[r2SCAN+rVV10] SnSe0.375S0.625 in Pnma, random solid solution: avg. NN spacing (Sn–S) = 2.64 Å, avg. NN spacing (Sn–Se) = 2.76 Å
[r2SCAN+U] LaTi0.875Ga0.125O3 in Pnma, random alloy: avg. NN spacing (Ti–O) = 2.05 Å, avg. NN spacing (Ga–O) = 2.00 Å
[r2SCAN] Ba2Mg0.25Zn0.75TeO6 in Fm-3m, random solid solution: avg. NN spacing (Mg–O) = 2.13 Å, avg. NN spacing (Zn–O) = 2.13 Å
[r2SCAN+U] SrGe0.75V0.25O3 in Pm-3m, random solid solution: avg. NN spacing (V–O) = 1.94 Å, avg. NN spacing (Ge–O) = 1.90 Å
[r2SCAN] Nb5Se3Sb in I4/m, random solid solution: avg. NN spacing (Nb–Se) = 2.70 Å, avg. NN spacing (Nb–Sb) = 2.83 Å
[r2SCAN] Au0.25Fe0.75 in Im-3m, random alloy: average first-neighbour Au–Au interatomic distance = 2.76 Å, avg. NN spacing (Au–Fe) = 2.65 Å, average first-neighbour Fe–Fe interatomic distance = 2.55 Å
[r2SCAN] SrCr0.5W0.5O4 in I41/a, random solid solution: avg. NN spacing (W–O) = 1.78 Å, avg. NN spacing (Cr–O) = 1.65 Å
[r2SCAN+U] LaSc0.375Ti0.625O3 in Pnma, random solid solution: avg. NN spacing (Ti–O) = 2.06 Å, avg. NN spacing (Sc–O) = 2.09 Å
[r2SCAN] Ba0.65Ca0.35WO4 in C2/c, random alloy: avg. NN spacing (Ba–O) = 2.73 Å, avg. NN spacing (Ca–O) = 2.54 Å
[r2SCAN+rVV10] AgInS0.5Se1.5 in I-42d, random solid solution: avg. NN spacing (Ag–Se) = 2.65 Å, avg. NN spacing (Ag–S) = 2.52 Å, avg. NN spacing (In–Se) = 2.59 Å, avg. NN spacing (In–S) = 2.49 Å
[r2SCAN+rVV10] V0.25Pb0.75O in P4/nmm, random solid solution: avg. NN spacing (Pb–O) = 2.34 Å, avg. NN spacing (V–O) = 1.99 Å
[r2SCAN] Gd0.5La1.5Sn2O7 in Fd-3m, random alloy: avg. NN spacing (Gd–O) = 2.49 Å, avg. NN spacing (La–O) = 2.55 Å
[r2SCAN] Ba5Nb2Ta2O15 in P-3m1, random solid solution: avg. NN spacing (Nb–O) = 1.96 Å, avg. NN spacing (Ta–O) = 1.96 Å
[r2SCAN] ZnS0.891Se0.109 in F-43m, random solid solution: avg. NN spacing (Zn–Se) = 2.43 Å, avg. NN spacing (Zn–S) = 2.34 Å
[r2SCAN] Ti0.125Zr0.875O2 in P21/c, random solid solution: avg. NN spacing (Zr–O) = 2.16 Å, avg. NN spacing (Ti–O) = 2.09 Å
[r2SCAN] CuB0.25Ga0.75S2 in I-42d, random solid solution: avg. NN spacing (Ga–S) = 2.28 Å, avg. NN spacing (B–S) = 1.98 Å